According to rev-vdW-DF2, Ir_Co in CoAl(110) (Al/Co-terminated, site depth 2.1 Å) has a perpendicular height of iridium measured from the outermost atoms of the clean surface of -2.11 Å, a shift of Ir from its lattice site of 0.03 Å, a shortest Ir–Al distance of 2.50 Å, a shortest Ir–Co distance of 2.80 Å, a Bader charge on Ir of -2.83 e and a max. host atom displacement of 0.10 Å.